DFT results

Formula  Space group  Case  Theory  Remark  Result
gaseous RuCpH(CO)  -  name: carbonyl(cyclopentadienyl)hydridoruthenium  B2GP-PLYP-D3(BJ)//ωB97X-D3(BJ)  not checked against measurements  vertical ionization energy 7.77 eV; first adiabatic ionization energy 7.35 eV; EA_vert 1.21 eV; electron affinity (adiabatic) 1.54 eV; E(neutral) − E(anion) at the anion's equilibrium geometry 1.89 eV
gaseous GeMe2(tBu)  -  name: (tert-butyl)dimethylgermanium  ωB97X-D3(BJ)  -  zero-point energy 5.303 eV
clean W(110)  -  reaction Mo(MeCp)(CO)2(NO) → Mo(MeCp)(CO)(NO)* + CO* (Mo(MeCp)(CO)2(NO) = dicarbonyl(methylcyclopentadienyl)(nitrosyl)molybdenum), 1.13 nm² cell  r2SCAN+rVV10  this method missed its lab check on barriers; the adsorbed molecule has a nearly broken bond  E_a from the adsorbed state 0.46 eV
gas-phase reaction As(OtBu)3 + NH3 → As(NH2)(OtBu)2 + tBuOH  -  -  ωB97M(2)//PBE0-D3(BJ)  not checked against measurements; the barrier from the reactants' complex may be much higher  enthalpy of activation, ΔH‡, at T = 298 K for a single step, with separated reactants as the zero of enthalpy 157.2 kJ mol⁻¹
monoclinic (P21/c) Hf0.5Zr0.5O2 with Sc on 6.25% of the cation sites, compensating vacancies on 1.56% of the O sites and uncompensated vacancies on 3.12% of the O sites  -  stress-free, one quasi-random Hf15Zr15Sc2O61 cell  r2SCAN+rVV10  -  Z*(Sc), mean 3.87 e; Z*(Hf), mean 5.00 e; Z*(Zr), mean 5.17 e; Z*(O), mean -2.63 e
perovskite SrHfO₃ with 1 Mg and 2 Nb both substituting for Hf per 8 formula units  -  lowest arrangement found, stress-free, space group P-1, pseudocubic axes a ≤ b ≤ c  PBEsol  not checked against measurements  cell parameter a 4.036 Å; b 4.038 Å; c-axis lattice constant 4.046 Å; formula unit volume V_fu 65.93 Å^3; average bond angle at the anions bridging octahedra 158.5 degrees; maximum deviation of the cell angles from 90° 0.3 degrees
gas-phase dissociation MgH(NMe2) → MgH + NMe2  -  -  B2GP-PLYP-D3(BJ)//ωB97X-D3(BJ)  not checked against measurements  BDE at 0 K 2.93 eV
gaseous CF2BrI⁺  -  doublet, cation of: bromodifluoroiodomethane  ωB97X-D3(BJ)  -  F-C-I bond angle 113 degrees
vacuum-separated HfO₂ (211) slab containing 5 cation planes and constructed from the antipolar orthorhombic structure (space group Pbca)  -  indexed on a 10.0 × 5.2 × 5.0 Å cell, with 8 H2O taken up on each face per 89 Å² cell  PBEsol on r2SCAN+rVV10 geometries  not checked against measurements; some molecules are loosely bound and turn easily; sensitive to the arrangement of H  absolute vacuum-level difference between the two surfaces 0.01 eV
interstitial C at the metastable form of the coincidence interface of IrAl(110) with O-terminated α-quartz SiO2(0001)  -  one solute atom per 1.27 nm², matched at 10:6 surface cells, rotated by 0°, SiO2 strained by 1.4% and -0.6%  RPBE  the same calculation in r2SCAN missed its lab check; an idealized interface, with no sites tried inside the SiO2; the partner has distorted; the clean interface may be only metastable; the conductor would break within itself first; the fracture surfaces are metastable; the bare oxygen-rich face may have a lower form  Rice-Wang change in work of separation per solute atom, solute on the IrAl fracture surface (negative if embrittling) -0.09 eV
Ga₂O₃ (amorphous)  -  H atom (neighbours Ga at 1.59 Å (which has 3 O), Ga at 1.93 Å (4 O); nearest O at 2.26 and 2.42 Å) at an O vacancy holding one H (charge -1; as H on metal; the missing O was bonded to 3 Ga; nearest metals Ga at 1.3 Å, Ga at 1.8 Å, Ga at 2.5 Å, Ga at 3.0 Å and Ga at 3.1 Å)  r2SCAN  such values missed their lab check, which had only other elements; a learned potential made the glass; metals trap two of the electrons, and in HSE06 such forms are almost never as stable as charge +1  ²H quadrupole coupling constant C_Q 0.071 MHz; quadrupolar asymmetry parameter η_Q 0.28
copper  Fm3̄m, cubic  in uniaxial strain normal to (111), lateral lattice held  r2SCAN  -  ρv² of the slowest elastic wave at 12% elongation 3.7 GPa; ρv² of the slowest elastic wave at 15% elongation -1.2 GPa
Si dangling bond (backed by two N and one O) with B in place of the Si near the interface of Si4O5N2 on Si(001)  -  1.9 Å into the amorphous Si4O5N2 from interface 1  r2SCAN  one site in one model; not checked against measurements  passivation reaction energy (negative if exothermic) exchanging atoms with α-rhombohedral B and Si (Fermi level at mid-gap of Si) -0.28 eV
polar o-ZrO₂ co-doped on the cation sublattice with Gd (6.25%) and Nb (6.25%)  -  stress-free, one quasi-random Zr28Gd2Nb2O64 cell, uniform polarization reversal with the polar and spacer layers swapping roles  HSE06 on r2SCAN+rVV10 geometries  4f levels left out  calculated energy gap (at the transition state) 4.73 eV
wurtzite Ga0.75Sc0.25N with Lu on 16.7% of the cation sites  -  stress-free, one quasi-random Ga28Sc12Lu8N48 cell, single domain  r2SCAN+rVV10  not checked against measurements  e33 piezoelectric coefficient 2.30 C/m²; e31 piezoelectric coefficient -0.60 C/m²; e15 piezoelectric coefficient -0.24 C/m²; effective e31 of a clamped film -2.15 C/m²
an extra O atom in amorphous Ta50N32O18  -  mean over cells  r2SCAN on a learned potential's geometries  a learned potential made the glass; too high, as those sites weren't relaxed in DFT  median energy of its other sites above the most stable 2.23 eV
zinc oxide  -  V_Zn-In_Zn pair, charge -1  r2SCAN  -  Bader effective charge of an individual O atom at a distance of 1.5 Å from the defect center -1.23 e; Bader effective charge of an individual O atom at a distance of 1.9 Å from the defect center -1.26 e; average net Bader charge of 2 oxygen atoms at a distance of 2.8 Å from the defect centre -1.27 e; average net Bader charge of 2 zinc atoms at a distance of 2.9 Å from the defect centre 1.26 e; average net Bader charge of 2 oxygen atoms at a distance of 3.2 Å from the defect centre -1.24 e; Bader effective charge of an individual O atom at a distance of 3.5 Å from the defect center -1.28 e
loss of one H atom from adsorbed AlH₂Br to the Al/Sc-terminated Al₃Sc(111) surface, leaving AlHBr* and H*  -  -  rev-vdW-DF2  this method puts whole depositions too far uphill  ΔE of reaction with adsorbates at infinite separation -0.48 eV
fifth transition state in the aqueous cleavage of the Si-O bond of Si(NHSiH3)2(OH)-OSiH3 (a cluster model of silicon oxynitride) by H3PO4  -  3 further explicit waters, etchant at 1 mol/L, associative path; at this point: Si-O breaks and H transfer  B3LYP-D4/C-PCM  -  internuclear distance of the scissile Si–O bond to the leaving group 2.622 Å; unsigned wavenumber of the imaginary mode 88 cm^-1
rhombohedral bismuth telluride  -  Cᵢ  HSE06  a lower state may be missing; spin-orbit coupling matters here, and is left out; this method missed its lab check  (+2/−2) charge transition level above the VBM 0.34 eV; (+2/−2) charge transition level below the CBM 0.49 eV
Ga-Zn-O in the amorphous phase (Ga:Zn at. ratio 1:1)  -  O atom (bonded to 3 Zn at 1.84 to 1.94 Å), defect-free, quenched sample 1  r2SCAN with semicore states  such values missed their lab check; a learned potential made the glass  NQCC C_Q for ¹⁷O 4.14 MHz
TiCl4 adsorbed on bare Pd(111)  -  coverage 0.95 per nm², intact  r2SCAN+rVV10  -  distortion energy of the surface on adsorption 0.15 eV; ΔE_def of the adsorbate 3.11 eV; ΔE_int of the deformed adsorbate and slab -5.49 eV; nonlocal correlation contribution to the adsorption energy (dispersion) -0.79 eV; zero-point energy change upon adsorption (ΔZPE) 0.00 eV; highest harmonic wavenumber of the adsorbate 326 cm^-1
wurtzite GaN with Ca on 4.17% of the cation sites and Hf on 4.17% of the cation sites  -  stress-free, one quasi-random Ga44Ca2Hf2N48 cell, lowest unconstrained path found for polarization reversal in 48 formula units  PBEsol  not checked against measurements  switching barrier E_b 101.3 meV per formula unit
near-interface Si dangling bond (three Si–C back bonds) in polar-face 4H-SiC/SiO₂ after O addition  -  0.8 Å into the 4H-SiC from interface 1, the Si face, (0001), of 4H-SiC against SiO2  HSE06  one site in one model; the passivant also bonds to other atoms; the defect moves or rebonds away from this site  net spin magnetic moment in charge state +1 0.00 μ_B; distance from the O atom to its nearest bonded neighbor, C, in the +1 charge state 1.526 Å; IAO atomic charge of O for the defect in charge state +1 -0.61 e
splitting of surface-bound AlH₂(N(CH₃)₂) into surface-bound AlH₂ and N(CH₃)₂ fragments on the (110) face of molybdenum  -  -  r2SCAN+rVV10//rev-vdW-DF2  the same calculation in rev-vdW-DF2 missed its lab check  barrier height from the adsorbed reactant to the transition state 0.53 eV; transition-state energy referenced to the vapour-phase reactant -3.05 eV
the gas-phase protolysis SiHCl3 + CH3CH(CH3)OH → SiHCl2OCH(CH3)2 + HCl  -  -  ωB97M-V//ωB97X-D3(BJ)  -  κ_Eck at 100 °C for the highest-lying TS 1; κ_Eck at 200 °C for the highest-lying TS 1; κ_Eck at 300 °C for the highest-lying TS 1; κ_Eck at 400 °C for the highest-lying TS 1
W(001)/orthorhombic Hf₀.₅Zr₀.₅O₂/W(001) stack  -  Hf atom (bonded to 4 O at 2.03 to 2.15 Å and 2 W at 3.18 to 3.39 Å; 2.2 Å into the orthorhombic Hf0.5Zr0.5O2 from the electrode's outer plane that the polarization points towards) in a stack  LAK ΔSCF on r2SCAN geometries  atoms' shifts narrowly missed their lab check; one small model of the interface; the oxide's binding energies are probably too high  ΔBE (Hf 4f, Fermi-referenced solid minus vacuum-referenced HfF₄ gas) -9.25 eV
amorphous indium gallium zinc oxide with an atomic ratio of In:Ga:Zn = 1:1:4  -  O atom (bonded to 4 Zn at 1.94 to 2.08 Å), defect-free, quenched sample 4  LAK on r2SCAN geometries  such values missed their lab check; a learned potential made the glass; the sign means little, as η is near 1  NQCC C_Q for ¹⁷O 3.21 MHz
*CHC(C)O + *O → *CC(C)O + *OH on Ru(101̄5)  -  -  harmonic transition-state theory on optB88-vdW//rev-vdW-DF2  the same calculation in rev-vdW-DF2 missed its lab check on barriers  base-10 logarithm of the per-site forward rate constant in s⁻¹ at 200 °C and unit coverages -3.9; base-10 logarithm of the per-site forward rate constant in s⁻¹ at 300 °C and unit coverages -0.8; base-10 logarithm of the per-site forward rate constant in s⁻¹ at 400 °C and unit coverages 1.3; log10 of the site-normalized backward rate constant in s⁻¹ at unit coverages, 300 °C 2.7
second transition state in the aqueous cleavage of the Si-N bond of Si(NH2)2F-NHSiH3 (a cluster model of silicon nitride) by acid hydrolysis with H3O⁺  -  2 further explicit waters, etchant at 1 mol/L, associative path; at this point: 3 H transfers  ωB97M-V/SMD//B3LYP-D4  -  Wiberg bond order (WBO) of the silicon–nitrogen bond to the leaving group 0.78; IAO atomic charge at the Si centre 1.83 e; leaving-nitrogen IAO charge -1.19 e
a-TiO₂ (4.1 OH/nm²)  -  reaction O-H* + Ru(tmm)(CO)3 → O-Ru(CO)3(tmm·H)* (Ru(tmm)(CO)3 = tricarbonyl(trimethylenemethane)ruthenium) at a full inhibitor layer of 3-hexyne (bound by hexyne + H* → C6H11*; 2.7 per nm²), 1.46 nm² cell  optB88-vdW//r2SCAN+rVV10  not checked against measurements; one patch of a glass that a learned potential made  transition-state energy referenced to the reactants at infinite separation 1.32 eV; E_a from the adsorbed state 1.98 eV; transition-state energy difference between the inhibited and uninhibited surfaces (inhibited − uninhibited, each at its best site) 1.22 eV; reaction energy with the products still adsorbed, referenced to the separated reactants 0.28 eV
amorphous Si₃N₄ with 4.3 NH₂ and 4.3 NH per 100 Å² of surface  -  reaction N-H* + Ru(tmm)(CO)3 → N-Ru(CO)3(tmm·H)* (Ru(tmm)(CO)3 = tricarbonyl(trimethylenemethane)ruthenium) at a full inhibitor layer of butanoic acid (bound by nPrCOOH + NH2* → C4H7O2* + NH3; 4.3 per nm²), 1.16 nm² cell  r2SCAN+rVV10  not checked against measurements; from a constrained structure, not a true saddle; its edge-sharing tetrahedra may be unusually reactive; one patch of a glass that a learned potential made; the slab has a lower form; the true top may be higher  transition-state energy referenced to the reactants at infinite separation 1.89 eV; E_a from the adsorbed state 2.45 eV; transition-state energy difference between the inhibited and uninhibited surfaces (inhibited − uninhibited, each at its best site) 1.51 eV